A C atom (bonded to 3 H and C; one of 6 alike) of intact adsorbed W(NtBu)2(NMe2)2 on bare MgO (100) substrate (coverage 0.57 per nm²) was studied in r2SCAN ΔSCF on r2SCAN+rVV10 geometries (remark: its lab check passed, but had no case like this), where its BE(C 1s) relative to E_vac of the surface prior to adsorption (single-line experimental calibration) equals 289.23 eV.

Within ωB97M-V//r2SCAN+rVV10, the etch reaction FeF3(s) + Hhfac(g) → FeF2(hfac)(g) + HF(g) of bulk FeF3 [R-3c] (remark: only r2SCAN+rVV10 has a lab check's verdict) is found to have a net reaction energy per atom removed of 2.10 eV.

InMe3 adsorbed on bare GaSb(110) (coverage 0.63 per nm², reacted: split into InC2H6 (on Sb) and CH3 (on Ga), 1 In-C bond opened) was studied in r2SCAN+rVV10, where its adsorbate Bader charge (all original atoms) equals -0.11 e and its adsorption-induced change in vacuum level, ΔE_vac equals -0.34 eV.

Within hybrid DFT (HSE06), a Si dangling bond (backed by three O) with added NH2 near the interface of SiO2 on Si0.75Ge0.25(110) strained to Si (4.3 Å into the amorphous SiO2 from interface 2) (remark: one site in one model) is found to have an integrated spin density in charge state 0 of 0.00 μ_B.

Within HSE06-D3(BJ) on r2SCAN+rVV10 geometries, a bilayer of GaSe-type GaInS2 (S-Ga-In-S from the bottom) on GaSe midway between AbbA BccB and AbbA CaaC stacking (sites lettered from the bottom, anions in capitals, strained to a common lattice) (remark: not checked against measurements; sensitive to the layer spacing, which this method didn't relax) is found to have a relative energy with respect to AbbA BccB stacking of 22.39 meV per unit cell.

Within PBEsol on rescaled r2SCAN geometries, interstitial carbon (Cᵢ) in TiB₂ [P6/mmm, hexagonal] (under 1 bar each of CH4 and H2, if no compound forms) (remark: not checked against measurements) is found to have a common logarithm of the equilibrium C-to-host atom ratio in solid solution at 100 °C of -87.9, a common logarithm of the equilibrium C-to-host atom ratio in solid solution at 400 °C of -46.2 and a common logarithm of the equilibrium C-to-host atom ratio in solid solution at 800 °C of -26.7.

the gas-phase dissociative electron attachment e⁻ + TeCl(OtBu) → TeCl + OtBu⁻ was studied in r2SCAN-D4//ωB97X-D3(BJ) (remark: not checked against measurements), where its thermochemical reaction threshold ΔE(0 K) equals 0.47 eV.

a free-standing HfO₂ slab (parent phase: polar orthorhombic Pca21, orientation: (111), cation layers: 2) (polar axis c, with 4 × (O replaced by 2 F) on each face per 45 Å² cell) was studied in HSE06 on r2SCAN+rVV10 geometries (remark: not checked against measurements; it may have no barrier to the lower form; only metastable), where its vacuum-level shift on going from the negatively to the positively polarised face equals -0.45 eV and its shift in bulk-based ionization potential from the bare-slab value (averaged over both surfaces) equals 2.88 eV.

Within rev-vdW-DF2//r2SCAN+rVV10, the etch step (*Ge)2GeF2 + Cl2(g) → (*Ge)GeClF2 + *GeCl (Cl2 breaking the Ge-Ge back bond; once the site has reacted with 1 F2) on Ge(111) with one F on each top Ge atom (1.25 nm² cell) (remark: r2SCAN+rVV10 missed its lab check on barriers; a lower path may exist; an adsorbed atom starts beneath the surface) is found to have an E(TS) − E(adsorbed state) of 0.53 eV, a transition-state energy relative to the separated reactants of 0.33 eV and a maximum energy climb along the reaction path, from any state to a later one of 0.53 eV.

Within r2SCAN with half a core hole, an O atom (neighbours Ga at 1.84 Å (which has 5 O), Ga at 1.93 Å (6 O), Zn at 2.05 Å (4 O), Zn at 2.11 Å (4 O)) in non-crystalline Ga-Zn oxide of metal composition Ga:Zn = 1:2 (defect-free, quenched sample 5, 1 eV broadening, energy scale calibrated to ZnO's measured peak) (remark: not checked against measurements; a learned potential made the glass) is found to have an O K-edge XANES peak height (absolute cross section, peak 1 of 4) of 1.30 Mb, an oxygen K-edge photoabsorption cross section at peak 2 of 4 of 0.73 Mb, a photoabsorption cross-section σ at the 3rd of 4 O K-edge peaks of 0.77 Mb and a peak absorption cross section σ_peak at the oxygen K edge (4th peak out of 4) of 0.67 Mb.

Within optB88-vdW//rev-vdW-DF2, the SiCl₂ adsorbate on the Si termination of HfSi(210) (axis convention b < c < a) (remark: the same calculation in rev-vdW-DF2 missed its lab check) is found to have an E_ads (negative if bound) of -2.62 eV and a formation energy relative to HCl(g), SiH₄(g) and H₂(g) of -2.87 eV.

S on N's site next to Si on B's site in BN [F-43m] (in its lowest form at each charge) was studied in hybrid DFT (HSE06) (remark: not checked against measurements), where its hydrostatic strain-induced shift in formation energy for charge state q = 0 at ΔV/V = -1.5% equals 721 meV, its hydrostatic strain-induced shift in formation energy for charge state q = 0 at ΔV/V = +1.5% equals -705 meV, its change in defect formation energy at -2% biaxial strain in the (001) plane, most favorable orientation, charge state 0 equals 1159 meV, its change in defect formation energy at +2% biaxial strain in the (001) plane, most favorable orientation, charge state 0 equals -1616 meV, its change in defect formation energy at -1% strain under uniaxial stress along [110] for charge state 0, most favorable orientation equals 231 meV and its change in defect formation energy at +1% strain under uniaxial stress along [110] for charge state 0, most favorable orientation equals -506 meV.

The magnesium–vacancy pair (MgC–VC) in C [Fd-3m, cubic] (charge +1, spin 3/2, about C2h symmetry) was studied in r2SCAN on HSE06 geometries (remark: a state with opposed spins is lower; the ground state is unsure), where its total spin-up minus spin-down population of the C atoms equals 2.86 electrons and its total spin-up minus spin-down population of the Mg atoms equals 0.14 electrons.

the reaction CH3CH(CH3)OH* → CH3C(CH3)OH* + H* on Ru(0001) precovered with 2.9 CH2CHCH2 per nm² (1.02 nm² cell) was studied in optB88-vdW//rev-vdW-DF2 (remark: the same calculation in rev-vdW-DF2 missed its lab check on clean surfaces' barriers; it binds differently on the clean surface), where its transition-state energy relative to that on the clean surface, both referenced to the gas phase equals 0.32 eV.

Within DD-r2SCAN, substitutional chromium on the aluminum site (CrAl) in zinc-blende AlAs (in its lowest form at each charge) (remark: not checked against measurements) is found to have a relaxation volume of the defect with charge -1, electron chemical potential at the VBM of 4.8 Å^3, a trace of the relaxation volume tensor for q = -1, E_F at the CBM of 7.7 Å^3, a minimum dE_f/dε over defect orientations for biaxial tensile strain in the (001) plane, q = -1, E_F at the VBM of -80 meV/%, an upper bound over defect orientations of the formation energy change per unit tensile biaxial strain in the (001) plane, charge -1, Fermi level at VBM of 4 meV/%, a rate of change of the formation energy with uniaxial-stress tensile strain along [110], q = -1, Fermi energy at the valence band edge, lowest value over orientations of -40 meV/% and a formation energy change per unit tensile strain under [110] uniaxial stress, highest value over orientations, q = -1, E_F at the valence band maximum of 2 meV/%.

the WSSe/WSSe bilayer (AbA BcB, bottom layer Se-W-S, top layer S-W-Se, both read upward) (at -4% biaxial strain, sites lettered from the bottom, anions in capitals) was studied in r2SCAN+rVV10 (remark: not checked against measurements), where its van der Waals gap (distance between facing atomic planes) equals 3.148 Å, its out-of-plane potential difference (top minus bottom, in vacuum) equals -52.3 mV, its interlayer shear mode frequency in the rigid-layer approximation equals 15.0 1/cm, its rigid-layer compressional mode frequency equals 26.5 1/cm, its energy splitting of the two highest occupied bands at K equals 55 meV and its average electrostatic potential at the top-layer atoms relative to the bottom-layer atoms equals -50.8 mV.

An O atom (bonded to 4 In at 2.12 to 2.27 Å) in non-crystalline In-Ga oxide of metal composition In:Ga = 2:1 (defect-free, quenched sample 8) was studied in DFT (r2SCAN) (remark: such values missed their lab check; a learned potential made the glass), where its ¹⁷O QCC (C_Q) equals 3.73 MHz and its asymmetry parameter of the nuclear quadrupole interaction equals 0.15.

The silicon–silicon complex (SiC–SiC) in 4H-SiC (4H polytype, charge +2, Cs symmetry, local vibrational mode: the 2nd highest of 3, mostly of atoms other than the defect's Si, in a phonon gap) was studied in DFT (r2SCAN) (remark: its lab check passed, but had no case like this), where its harmonic vibrational frequency equals 664 1/cm and its harmonic frequency with the defect's ²⁸Si replaced by ³⁰Si equals 662 1/cm.

Within r2SCAN+rVV10, the reaction O-SnBr3* + H2O → O-SnBr2(OH)* + HBr (co-reactant's ligand exchange; following O-H* + SnBr4 → O-SnBr3* + HBr; the grafted Sn is bonded to one O of the surface) on α-cristobalite SiO2(101) with 4.9 single silanols per nm² (1.63 nm² cell) is found to have a TS bond length of the new Sn-O bond of 1.99 Å, a TS bond length of the new H-O bond of 1.05 Å, a TS bond length of the new H-Br bond of 1.75 Å, an interatomic O-H distance at the TS for the shorter of two bonds that break of 1.16 Å, a transition-state O-H bond length, longer of the two bonds broken of 1.42 Å and a saddle-point distance R(Sn···Br) of the bond broken in the reaction of 4.00 Å.

Within PBEsol on HSE06 geometries, Cl on O's site next to Si on Al's site in α-Al2O3 [R-3c] (charge +1, spin 1/2, about C1 symmetry, nucleus: Al with 5 O at 1.78 to 2.01 Å and 1 Cl at 2.12 Å, 4.1 Å from the atom with the most spin) (remark: this charge is never the stable one) is found to have a ²⁷Al nuclear quadrupole coupling constant (NQCC) of -5.33 MHz and a local spin population from Voronoi analysis of 0.011 electrons.

Within LC-ωPBE-D3(BJ)/SMD//B3LYP-D4, the aqueous cleavage of the Sn-N bond of SnF3-NHSn(OH)3 (a cluster model of the oxidised surface of a nitride of Sn) by OH⁻ (3 further explicit waters, etchant at 1 mol/L, hydrolysis) (remark: this method missed its lab check; the change with temperature is unreliable; rough, as its top isn't a saddle; the metal has fewer neighbors than in many solids, so may react far more easily than its film; the metal may hold too few waters; ωB97M-V's barriers on metals are below measured ones; forms with a further bridge, which can be much lower, were left out) is found to have a base-10 logarithm of the per-bond Eyring rate in s⁻¹ at 80 °C and an etchant concentration of 1 mol L⁻¹ of -1.4.

Nickel hopping between interstitial positions in W [Pm-3n, cubic] was studied in DFT (r2SCAN), where its Bader charge of Ni in the lowest-energy configuration equals -0.90 e, its m_Ni, lowest-energy state equals 0 μ_B, its relaxation volume in the lowest-energy state equals 14.9 Å^3 and its minimum Ni-W distance in the ground state equals 2.20 Å.

Within HSE06+D3(BJ), a (V_S + 2F) defect near the interface of amorphous HfO₂ with a MoS₂ monolayer (1.5 Å into the monolayer MoS2 from interface 1) (remark: one site in one model; the defect moves or rebonds away from this site; includes a wider rearrangement of the stack; involves a charge at which the stack's own anions bond to each other; this method missed its lab check) is found to have a trap level E_t(+2/0) measured from E_V of the MoS₂ monolayer of 0.21 eV.

Within r2SCAN+rVV10, the reaction Al-N + CH3OH → Al-OCH3 + H-N of one molecule with one Al-N bond in glassy AlN (at one 1.86 Å bond picked for a low transition state, with the attacked Al bonded to 4 N, and the leaving N to 4 Al at angles of 86°, 107° and 162° to the bond) (remark: this method missed its lab check on reaction energies; a learned potential made the glass; other bonds change too; the search is unsure in glasses with a metal; the molecule falls apart with no barrier; the attacked bond doesn't fully break) is found to have an energy of the product minus that of the free molecule plus the empty glass of 1.71 eV.

Within DFT (r2SCAN), an O atom (bonded to 1 In, 1 Ga and 1 Zn at 1.85 to 2.16 Å) in a-InGaZnO (In:Ga:Zn = 3:2:1) (defect-free, quenched sample 5) (remark: such values missed their lab check; a learned potential made the glass) is found to have a ¹⁷O QCC (C_Q) of 4.47 MHz and an asymmetry parameter of the nuclear quadrupole interaction of 0.65.

Within RPBE + harmonic transition-state theory on rescaled r2SCAN geometries and vibrations, fluorine hopping between interstitial positions in Ti₂AlN [P6₃/mmc, hexagonal] (in the fastest direction, within the (001) plane, under 1 bar each of HF and H2, as if the solution stayed dilute and no compound formed) (remark: not checked against measurements; one saddle of the network is mostly a move of host atoms, with an assumed prefactor) is found to have a log10 permeability in atoms/(m·s) at 100 °C of -4.7, a log10 permeability in atoms/(m·s) at 400 °C of 5.3 and a log10 permeability in atoms/(m·s) at 800 °C of 10.1.

Within PBE0-D3(BJ)//ωB97X-D3(BJ), the gas-phase abstraction Ta(CH3)3Cl2 + O → Ta(CH2)(CH3)2Cl2 + OH (remark: the same calculation in ωB97M-V missed its lab check on transition metals' reaction enthalpies) is found to have a ΔH of reaction at 298 K of -30.3 kJ/mol.

Within r2SCAN+rVV10, a Ti atom (in Cl3Ti; bonded to 3 Cl, and to 2 Ge and 2 Si of the surface) of reacted TiCl4 (split into Cl3Ti (on Ge and Si) and Cl (on Si)) on clean, dimerized Si₀.₅Ge₀.₅(100) with p(2x2) dimer buckling (coverage 0.82 per nm²) (remark: one random arrangement of the alloy; other products may be lower) is found to have a d_min(Ti–Cl) of 2.20 Å, a length of the longest titanium–chlorine bond of 2.50 Å, a shortest Ti–Ge bond length to the surface of 2.57 Å, a largest Ti(adsorbate)–Ge(surface) bond distance of 2.67 Å, a shortest Ti–Si bond length to the surface of 2.95 Å and a largest Ti(adsorbate)–Si(surface) bond distance of 3.07 Å.

The boron–boron complex (BBe–BBe) in wurtzite BeO (charge -1, C1 symmetry, local vibrational mode: the only one, shared by the defect's B and B) was studied in HSE06 at r2SCAN's lattice (remark: its lab check passed, but had no case like this), where its harmonic vibrational frequency equals 1232 1/cm.

the reaction Ir(cyclo[CCHCHCHCH])(CO)2* → Ir(CO)2* + cyclo[CCHCHCHCH]* on Ir(100) was studied in r2SCAN+rVV10//rev-vdW-DF2 (remark: the same calculation in rev-vdW-DF2 missed its lab check; an adsorbate's ring lies on the surface, and has nearly left its metal), where its intrinsic activation energy of the surface step, from the adsorbed reactant equals 0.80 eV.

Within BEEF-vdW on rev-vdW-DF2 geometries, an ordered monolayer of the phosphonic acid C10H6F17O3P (R-PO(OH)2 → RPO3H* + ½ H2, R = 1H,1H,2H,2H-perfluorodecyl) on theta-TaN(0001) terminated by Ta (3.36 molecules per nm², 1 per cell) (remark: not checked against measurements) is found to have a work function Φ of the uncoated substrate of 5.25 eV.

Within HISS, the Ga vacancy-H complex in the near-interface region of SiO₂ on polar faces of GaN (3.3 Å into the GaN from interface 1, the Ga face, (0001), of GaN against SiO2) (remark: one site in one model; not checked against measurements) is found to have a binding energy E_b referenced to an isolated H atom, positive for a bound state, with the defect charge unchanged at 0 of 4.88 eV, a binding energy E_b referenced to an isolated H atom, positive for a bound state, with the defect charge unchanged at -1 of 4.85 eV, a binding energy E_b referenced to an isolated H atom, positive for a bound state, with the defect charge unchanged at -2 of 5.06 eV, a binding energy relative to an isolated H atom with the Fermi level at midgap of GaN (positive = bound) of 4.96 eV and a H removal energy referenced to the free atom at E_F = E_v + E_g of GaN (positive if bound) of 3.69 eV.